MACE-MPA-0 (machine-learned potential) gives Fe3CoPd4Ni4 [Pmm2] a lowest optical-branch frequency at the BZ center (negative for an imaginary mode) of 85.24 cm-1.
SevenNet-l3i5 (machine-learned potential) gives LaYFe2O6 [P-3m1] (remark: not the ground state) a Hill shear modulus of 48.04 GPa, a modulus of elasticity (Hill average) of 129.9 GPa, an elastic stiffness c11 of 187.7 GPa, an elastic stiffness c12 of 114.2 GPa, an elastic stiffness c13 of 128.7 GPa and an elastic stiffness c33 of 205.4 GPa.
MACE-MPA-0 (machine-learned potential) predicts that Zr3N4 [I-43d] (remark: without LO-TO splitting) has a highest phonon wavenumber at q = 0 (without LO–TO splitting) of 541 cm-1.
PET-OMat-S (machine-learned potential) gives Li8GeO6 [P63cm] an elastic stiffness c44 of 57.25 GPa, a Poisson's ratio from the Hill-averaged bulk and shear moduli of 0.220, an isotropic aggregate VP of 7.405 km s⁻¹, a polycrystalline transverse sound velocity of 4.439 km s⁻¹ and a ΘD (elastic) of 689.1 K.